Calculated properties

crystal, symmetry, system, method, result
Co₂SnGe (cobalt tin germanide), P2₁/c, interstitial H atom, r2SCAN, M_tot(host cell + one H atom) − M_tot(host cell) 1 Bohr magnetons
Ta₃CrC₄ (tantalum chromium carbide), Pm3̄m, interstitial H atom, r2SCAN, M_tot(host cell + one H atom) − M_tot(host cell) -0.15 Bohr magnetons
ZrAs₂ (zirconium arsenide), Pnma, interstitial H atom, r2SCAN, M_tot(host cell + one H atom) − M_tot(host cell) 0.00 Bohr magnetons
V₃CrC₄ (vanadium chromium carbide), Pm3̄m, interstitial H atom, r2SCAN, M_tot(host cell + one H atom) − M_tot(host cell) -0.15 Bohr magnetons
TaNb₅BiTe (tantalum niobium bismuth telluride), Pmm2, interstitial H atom, r2SCAN, M_tot(host cell + one H atom) − M_tot(host cell) 0.00 Bohr magnetons
intermetallic BaPd, Pm3̄m, interstitial H atom, r2SCAN, M_tot(host cell + one H atom) − M_tot(host cell) 0.00 Bohr magnetons
ZrZn4, Fm-3m, interstitial H, revTPSS, M_tot(host cell + one H atom) − M_tot(host cell) 0.00 Bohr magnetons
Ni₃Ga₃Si₄ (nickel gallium silicide), Im3̄m, interstitial H atom, r2SCAN, M_tot(host cell + one H atom) − M_tot(host cell) 0.00 Bohr magnetons
Ti₂CoNiSb₂ (titanium cobalt nickel antimonide), P4̄m2, interstitial H atom, r2SCAN, M_tot(host cell + one H atom) − M_tot(host cell) 0.00 Bohr magnetons
intermetallic Nb₂Cu, Fmmm, interstitial H atom, r2SCAN, M_tot(host cell + one H atom) − M_tot(host cell) 0.00 Bohr magnetons
hexagonal Laves phase Co₂Mg, -, interstitial H atom, r2SCAN, M_tot(host cell + one H atom) − M_tot(host cell) -0.15 Bohr magnetons; net magnetic moment reduction caused by one added H atom 0.15 Bohr magnetons
NiCu2Al3, P-3m1, interstitial H, revTPSS, M_tot(host cell + one H atom) − M_tot(host cell) 0.00 Bohr magnetons